aqueous germanium–germanium bond oxidation in the GeHF2–GeH3 cluster model of Ge with HO2⁻ as the oxidant (reactants plus 3 explicit H2O, etchant conc. 1 M, multistep oxidative route) was studied in LC-ωPBE-D3(BJ)/SMD//B3LYP-D4 (remark: this method missed its lab check), where its ΔG of the reactant complex vs. separated reactants (25 °C) equals 22.2 kJ/mol, its Gibbs free energy of the intermediate (adduct) relative to the separated reactants at 25 °C equals -24.2 kJ/mol, its G_rel of TS2 (Ge–O formation + Ge–Ge scission + O–O scission + H transfer, 25 °C, zero at isolated reactants) equals 88.8 kJ/mol and its G(product complex) − G(separated reactants) at 25 °C equals -422.0 kJ/mol.
The reaction O-H* + HfCl4 → O-HfCl3* + HCl at a full inhibitor layer of ethanethiol (bound by EtSH + OH* → C2H5S* + H2O; 3.3 per nm²) on amorphous HfO2 with 6.7 OH per nm² (1.19 nm² cell, gas at 10 Pa) was studied in transition-state theory on optB88-vdW//r²SCAN+rVV10 (remark: not checked against measurements; from a constrained structure, not a true saddle; one patch of a glass that a learned potential made; with estimated vibrations), where its Arrhenius activation energy of the surface reaction starting from the adsorbed state at 250 °C equals 0.59 eV, its log k (base 10, k in s⁻¹) for the surface reaction from the adsorbed state at 250 °C equals 7.4 and its decadic logarithm of the reaction probability per incident molecule at 250 °C equals 0.0.
Within HSE06 on r²SCAN geometries, a Ga atom (bonded to 4 O; 3.74 Å from the defect) at an O vacancy holding one H (charge -1; as H on metal; the missing O was bonded to 1 In and 3 Zn; nearest metals In at 1.4 Å, Zn at 2.2 Å, Zn at 2.4 Å, Zn at 3.0 Å and In at 3.2 Å) in amorphous InGaZnO4 (remark: such values missed their lab check; a learned potential made the glass; metals trap two of the electrons, and in HSE06 such forms are almost never as stable as charge +1; includes a lasting rearrangement of the glass) is found to have a ⁷¹Ga NMR quadrupolar coupling parameter C_Q of -22.4 MHz.
gaseous SeS2 (name: selenium disulfide) was studied in ωB97M-V without VV10//ωB97X-D3(BJ) (remark: not checked against measurements; spin-contaminated), where its mean static electronic polarisability equals 11.5 Å^3.
An N atom (bonded to 3 Si at 1.69 to 1.78 Å; 2.9 Å from the defect's centre; 6.5 Å into the amorphous Si3N4 from the interface) at an N vacancy (charge -1; 4.6 Å into the amorphous Si3N4 from the interface) in a stack of SiO2-on-Si3N4 structure was studied in r²SCAN ΔSCF on HSE06 geometries (remark: atoms' shifts narrowly missed their lab check; one small model of the interface), where its EB(N 1s, with defect) − EB(N 1s, same atom without defect) equals -0.42 eV.
Within harmonic transition-state theory on optB88-vdW//rev-vdW-DF2, the CHCCH + O → CHCC + OH reaction with all species adsorbed on Mo(321) (remark: the same calculation in rev-vdW-DF2 missed its lab check on barriers) is found to have a log10 of the site-normalized forward rate constant in s⁻¹ at unit coverages, 200 °C of -1.0, a log10 of the site-normalized forward rate constant in s⁻¹ at unit coverages, 300 °C of 1.5, a log10 of the site-normalized forward rate constant in s⁻¹ at unit coverages, 400 °C of 3.2 and a log10 of the reverse reaction rate per site in s⁻¹ at unit coverages and 300 °C of 3.3.
Within RPBE//rev-vdW-DF2, dissociation of adsorbed AlH(CH3)Cl into adsorbed AlH(CH3) and an adsorbed Cl atom on Al-terminated γ-TiAl(110) is found to have an energy barrier for the surface reaction from the adsorbed initial state of 0.24 eV and a TS energy vs. gas-phase reactant of -0.95 eV.
Within ωB97M-V//ωB97X-D3(BJ), F-atom loss on electron ionization of gaseous ZrF3(NH2) (products: ZrF2(NH2)⁺ + F + 2 e⁻) (remark: not checked against measurements) is found to have a 0 K thermochemical threshold energy of 13.72 eV.
Within r²SCAN, N diffusing interstitially in Ni3Si (Pm-3m) (at the highest-energy saddle point for 3D diffusion, N coordinated by 1 Si and 3 Ni) is found to have an energy ħω of the lower of the two N modes transverse to the diffusion path (frozen lattice) of 81 meV and an energy ħω of the higher of the two N modes transverse to the diffusion path (frozen lattice) of 98 meV.
Within PBEsol on HSE06 geometries, the (V_Si–Ge_Si) defect complex in diamond cubic Si (Fd-3m) (charge -1, spin 3/2, about C3v symmetry, nucleus: Si with 3 Si at 2.35 to 2.37 Å and 1 Ge at 2.44 Å, 4.37 Å from the atom with the most spin, mean of 3 alike) (remark: the ground state is unsure; the isotropic part lacks core polarization) is found to have an isotropic ²⁹Si hyperfine parameter A_iso of -10.2 MHz and an axial component b of the ²⁹Si hyperfine tensor (A∥ = a + 2b) of -2.27 MHz.
Within r²SCAN+rVV10//rev-vdW-DF2, NH2(ads) → NH(ads) + H(ads) on the Ru(10-11) surface (remark: not checked against measurements) is found to have a ΔEr (each adsorbed species calculated separately) of -0.74 eV.
HfO2 (polar orthorhombic Pca2₁) doped with Al on 6.25% of the cation sublattice and charge-balanced by vacancies on 1.56% of O sites (in-plane lattice fixed to the polar phase's (001) plane at -3% biaxial strain, most stable orientation of this phase, one Hf30Al2O63 special quasirandom structure) was studied in r²SCAN+rVV10 (remark: not checked against measurements), where its energy difference from the polar Pca2_1 film, E − E_film(Pca2_1) equals -57.6 meV per formula unit.